DFT results

According to r2SCAN, ZnSe with 10^15.9 lithium dopant atoms per cubic centimetre, synthesized at 500 °C with the anion share set to 1 (remark: an upper limit) has a log10 of the compensating charge density in cm⁻³ of 12.
At the DFT-PBE level, the (110) surface plane of Li2IrGa (F-43m) shows an E_surf of 1.1 J/m^2.
At the r2SCAN+U level, Sr2NiZrO6 (R-3) shows a calculated density of 5.80 g/cm^3 and a ΔE vs. competing phases of 45 meV atom⁻¹.
According to DFT-r2SCAN, beta-BaZrF6 has a computed minimum direct energy gap of 7.23 eV.
According to DFT-r2SCAN, GeSi10N12 (I-43m) has a formation energy per atom of -1.1 eV/atom.
According to HSE06+D3, PbSnP2S6 (P21) has a magnetic moment of 0.0 μB/atom.
At the DFT-r2SCAN level, NaTlHgF6 (I4mm) shows a magnetic moment of 0.0 μB/atom.
At the PBEsol with the dimer method level, InSb with one Tl atom knocked off its site shows a recombination barrier of 0.695 eV.